{"formula": "(010)-oriented MgTeO4 surface", "sg": "P2/c", "case": "terminated by 2 O over Mg, from the bulk band edges", "xc": "DFT-r2SCAN", "ionization potential [eV]": 7.6}